crystal  case  functional  remark  result
fluorinated monoclinic HfO$_{2}$($\bar{1}$11) with a surface F density of 18.3 × 10¹⁴ cm⁻²  surface F atom (bonded to 2 Hf; 0.2 Å below the adsorbate-free surface's top heavy atom) beside intact adsorbed ZrCp(NMe2)3, surface coverage 0.76 nm⁻²  r2SCAN ΔSCF on r2SCAN+rVV10 geometries  its lab check passed, but had no case like this; the surface is metastable, as it has a lower form; partly dissociated, with a bond stretched by over 18%; a bond of the surface opens  E$_{B}$(F 1s) (adsorbate-free surface E$_{vac}$ = 0, calibrated to one experimental line) 692.58 eV
As-terminated In$_{0.5}$Ga$_{0.5}$As(001)/Al$_{2}$O$_{3}$ heterostructure  added F atom (bonded to 2 Al at 1.80 to 1.88 Å with an angle of 135°; 0.9 Å into the amorphous Al2O3 from the interface) at an O vacancy with added F (charge +1; 0.9 Å into the amorphous Al2O3 from the interface) in a stack  r2SCAN ΔSCF on HSE06 geometries  atoms' shifts narrowly missed their lab check; one small model of the interface; the alloy is an ordered stand-in  F 1s BE referenced to the In$_{0.5}$Ga$_{0.5}$As VBM (calibrated to a single experimental peak) 688.30 eV
bare amorphous Al2O3  F atom (in F5W; bonded to W; one of 3 alike) of reacted WF6 (split into F5W (on Al and O) and F (on Al)), coverage 0.90 per nm²  PBEsol ΔSCF on r2SCAN+rVV10 geometries  its lab check passed, but had no case like this; one small patch, and a learned potential made the glass; other products may be lower; less sure, as electrons probably drifted into a level that the hole pulls down  E$_{B}$(F 1s) (adsorbate-free surface E$_{vac}$ = 0, calibrated to one experimental line) 691.90 eV
clean (111) facet of bixbyite-structured In$_{2}$O$_{3}$  F atom (in FXe; bonded to Xe) of reacted XeF2 (split into FXe (on O) and F (on In)), surface coverage 0.56 nm⁻²  r2SCAN ΔSCF on r2SCAN+rVV10 geometries  its lab check passed, but had no case like this; other products may be lower; less sure, as electrons probably drifted into a level that the hole pulls down; a charge-transfer final state, so the main line may lie higher  E$_{B}$(F 1s) (adsorbate-free surface E$_{vac}$ = 0, calibrated to one experimental line) 688.72 eV
H-terminated Si(110) (one H per top-layer Si atom)  F atom (in F2HN, which has no bond to the surface; bonded to N; one of 2 alike) of reacted NF3 (split into F2HN (with H from the slab, with no bond to the surface) and F (on Si)), surface coverage 0.80 nm⁻²  HSE06 ΔSCF on r2SCAN+rVV10 geometries  other products may be lower; less sure, as electrons probably drifted into a level that the hole pulls down  E$_{B}$(F 1s) (adsorbate-free surface E$_{vac}$ = 0, calibrated to one experimental line) 692.21 eV
clean NiSi(010) slab (Miller indices referred to the Pnma cell with b shortest)  F atom (bonded to Si of the surface) of reacted TaF5 (split into F4Ta (on Si) and F (on Si)), surface coverage 0.89 nm⁻²  PBEsol ΔSCF on r2SCAN+rVV10 geometries  its lab check passed, but had no case like this; the thin slab distorts; the surface is metastable, as it has a lower form; other products may be lower  BE(F 1s) relative to the Fermi edge with single-line experimental calibration 685.12 eV
Ge(100)-(2×1) with every dimer capped by one OH and one H, the OH groups aligned on one side of the row  F atom (in F2N; bonded to N; one of 2 alike) of reacted NF3 (split into F2N (on Ge) and F (on Ge)), surface coverage 0.78 nm⁻²  r2SCAN ΔSCF on r2SCAN+rVV10 geometries  other products may be lower; less sure, as electrons probably drifted into a level that the hole pulls down  E$_{B}$(F 1s) (adsorbate-free surface E$_{vac}$ = 0, calibrated to one experimental line) 690.76 eV
bare θ-TaN(0001), ending in Ta  F atom (bonded to 3 Ta of the surface; one of 2 alike) of reacted MoF6 (split into F4Mo (on Ta) and 2 × F (on Ta)), surface coverage 1.12 nm⁻²  PBEsol ΔSCF on r2SCAN+rVV10 geometries  its lab check passed, but had no case like this; the surface is metastable, as it has a lower form; other products may be lower  BE(F 1s) relative to the Fermi edge with single-line experimental calibration 685.91 eV
clean Pd(111)  F atom (bonded to C; one of 6 alike) of intact adsorbed hexafluoroacetylacetone (enol), surface coverage 0.95 nm⁻²  PBEsol ΔSCF on r2SCAN+rVV10 geometries  its lab check passed, but had no case like this  BE(F 1s) relative to the Fermi edge with single-line experimental calibration 686.95 eV
clean W(110)  F atom (bonded to N; one of 3 alike) of intact adsorbed NF3, surface coverage 0.88 nm⁻²  PBEsol ΔSCF on r2SCAN+rVV10 geometries  its lab check passed, but had no case like this; at best metastable, as a reacted form is lower  BE(F 1s) relative to the Fermi edge with single-line experimental calibration 685.97 eV
SiO$_{2}$(101) (α-cristobalite, single SiOH: 4.9 nm⁻²)  F atom (in F4W; bonded to W; accepting an H bond from O; one of 2 alike) of the adsorbed product of the step O-H* + O-WF5* → (O)2WF4* + HF (earlier: WF6 binds at O-H and loses F as HF), surface coverage 0.61 nm⁻²  HSE06 ΔSCF on r2SCAN+rVV10 geometries  its lab check passed, but had no case like this; the product may have lower forms; less sure, as electrons probably drifted into a level that the hole pulls down  E$_{B}$(F 1s) (adsorbate-free surface E$_{vac}$ = 0, calibrated to one experimental line) 691.94 eV
amorphous InGaZnO$_{4}$ bearing 6.9 OH groups per square nanometer  F atom (in F4Mo; bonded to Mo, and to Ga of the surface) of the adsorbed product of the step O-H* + O-MoF5* → (O)2MoF4* + HF (earlier: MoF6 binds at O-H and loses F as HF), surface coverage 0.86 nm⁻²  HSE06 ΔSCF on r2SCAN+rVV10 geometries  its lab check passed, but had no case like this; one small patch, and a learned potential made the glass; the surface is metastable, as it has a lower form; the product may have lower forms  E$_{B}$(F 1s) (adsorbate-free surface E$_{vac}$ = 0, calibrated to one experimental line) 690.41 eV
AlN(0001) with 0.75 F per top-layer Al atom  surface F atom (bonded to Al; 0.1 Å below the adsorbate-free surface's top heavy atom; one of 5 alike) beside intact adsorbed HNMe2, surface coverage 1.00 nm⁻²  HSE06 ΔSCF on r2SCAN+rVV10 geometries  its lab check passed, but had no case like this; the slab has an unscreened polarization field; the slab's own field lowers the top's lines by roughly 0.55 eV against the substrate's; a bond of the surface opens  E$_{B}$(F 1s) (adsorbate-free surface E$_{vac}$ = 0, calibrated to one experimental line) 690.41 eV
clean GaN(10$\bar{1}$0)  F atom (bonded to C; one of 6 alike) of intact adsorbed hexafluoroacetylacetone (enol), surface coverage 1.01 nm⁻²  r2SCAN ΔSCF on r2SCAN+rVV10 geometries  its lab check passed, but had no case like this; at best metastable, as a reacted form is lower  E$_{B}$(F 1s) (adsorbate-free surface E$_{vac}$ = 0, calibrated to one experimental line) 692.76 eV
SiO$_{2}$ on the {0001} faces of 4H-SiC (structural model 4)  added F atom (bonded to 1 Si at 1.61 Å; 0.4 Å into the amorphous SiO2 from the interface at the Si face (0001) of 4H-SiC) at a regular C-C bond with added 2 F (charge 0; 0.4 Å into the 4H-SiC from the interface at the Si face (0001) of 4H-SiC) in a stack  PBEsol ΔSCF on HSE06 geometries  atoms' shifts narrowly missed their lab check; one small model of the interface; a bond of the stack has broken; the named bond stays whole, and another breaks  F 1s CEBE (zero at E$_{V}$ of 4H-SiC, scale calibrated to one measured line) 684.76 eV
clean Al(111)  F atom (bonded to C; F-C 1.38 Å; one of 4 alike) of intact adsorbed hexafluorobutadiene, surface coverage 0.91 nm⁻²  RPBE ΔSCF on r2SCAN+rVV10 geometries  its lab check passed, but had no case like this; at best metastable, as a reacted form is lower  BE(F 1s) relative to the Fermi edge with single-line experimental calibration 685.80 eV
clean h-La$_{2}$O$_{3}$(0001) surface  F atom (bonded to 3 La of the surface) of reacted HF (split into F (on La) and H (on O)), surface coverage 0.83 nm⁻²  r2SCAN ΔSCF on r2SCAN+rVV10 geometries  its lab check passed, but had no case like this; other products may be lower; a little less sure, as it converged slowly  E$_{B}$(F 1s) (adsorbate-free surface E$_{vac}$ = 0, calibrated to one experimental line) 688.00 eV
a-HfO$_{2}$-coated a-InGa$_{3}$Zn$_{2}$O$_{8}$  added F atom (bonded to 2 Ga at 1.84 to 2.03 Å with an angle of 136°; 1.7 Å into the amorphous InGa3Zn2O8 from the interface) at an O vacancy with added 2 F (charge 0; 1.4 Å into the amorphous InGa3Zn2O8 from the interface) in a stack  HSE06 ΔSCF  atoms' shifts narrowly missed their lab check; one small model of the interface; includes a wider rearrangement of the stack  F 1s core level to amorphous InGa$_{3}$Zn$_{2}$O$_{8}$ VBM energy separation (calibrated to one measured peak) 682.76 eV